{"formula": "CrB-type YSi", "sg": "Cmcm", "case": "(001) surface, 17.1 Å film", "xc": "DFT (LDA)", "work function [eV]": 3.40}
{"formula": "(100)-oriented WGeAs surface", "sg": "C2/m", "case": "12.0 Å thick layer", "xc": "DFT-HSE06", "work function [eV]": 4.93}
{"formula": "(10-10)-oriented SrAu₆Si surface", "sg": "R-3m", "case": "9.7 Å thick layer", "xc": "vdW-DF2", "work function [eV]": 4.31}
{"formula": "Sc4RhGa3", "sg": "P4/mmm", "case": "(110) surface, 4.7 Å film", "xc": "DFT-HSE06", "work function [eV]": 3.76}
{"formula": "Y3Sc2", "sg": "R-3m", "case": "(11-20) surface, 6.8 Å film", "xc": "DFT-r2SCAN", "work function [eV]": 3.08}
{"formula": "(010)-oriented Sc₂Cr₂CSi₂ surface", "sg": "C2/m", "case": "8.6 Å thick layer", "xc": "DFT-HSE06", "work function [eV]": 3.99}
{"formula": "(010)-oriented Hf₂O surface", "sg": "Pnnm", "case": "8.5 Å thick layer", "xc": "r²SCAN+D3(BJ)", "work function [eV]": 4.03}
{"formula": "(100)-oriented Ag₇Al surface", "sg": "I4/mmm", "case": "4.0 Å thick layer", "xc": "r²SCAN+SOC", "work function [eV]": 4.35}
{"formula": "(010)-oriented TiV₆Mo₅ surface", "sg": "Cmmm", "case": "19.4 Å thick layer", "xc": "DFT-PBEsol", "work function [eV]": 4.76}
{"formula": "AgSnMnTe₃", "case": "(001)-oriented slab, slab thickness of about 9 Å, indexed in the ordered cell, Te atoms nearest the surface replaced with Se", "xc": "DFT (LDA)", "work function [eV]": 5.11}
{"formula": "LaIrGe₂", "case": "(001)-oriented slab, thickness ~9 Å, Ni replacing the outermost Ir atoms", "xc": "BLYP", "work function [eV]": 3.26}
{"formula": "NbRhAl2", "case": "(110) film, about 8 Å thick (on the ordered crystal's own axes)", "xc": "vdW-DF3-opt1", "work function [eV]": 4.54}
{"formula": "(100)-oriented Sr₂Pt₂In surface", "sg": "C2/c", "case": "9.9 Å thick layer", "xc": "AM05", "work function [eV]": 1.85}
{"formula": "Bi₂Se₂Te", "case": "phosphorus atom occupying a selenium lattice site (6-fold site) in a sheet, 1 out of 14", "xc": "DFT-r2SCAN", "remark": "doubtful", "work function [eV]": 5.57}
{"formula": "(100)-oriented Y₄Ga₂O surface", "sg": "I4/mmm", "case": "4.5 Å thick layer", "xc": "BEEF-vdW", "remark": "doubtful: the cells may differ in a second way, such as a distortion that only some of them made, so their differences needn't come from the stated change", "work function [eV]": 2.88}
{"formula": "(010)-oriented Sr₂PdAuIn₄ surface", "sg": "Amm2", "case": "4.6 Å thick layer", "xc": "rev-vdW-DF2", "work function [eV]": 3.51}